Computed values

When InCuO (Aem2, orthorhombic) (uniaxially strained by -1.5% along [100]) is calculated with DFT-PBEsol, the DOS within ~0.4 eV of EF is 0.185 states/eV per atom and the E_strained − E_unstrained is 0.125 meV atom⁻¹.
We ran DFT-PBEsol on TiMoS5 (Pmn2_1, orthorhombic) (pressure: 3 GPa) and found that its DOS within ~0.4 eV of EF is 0.575 states/eV per atom.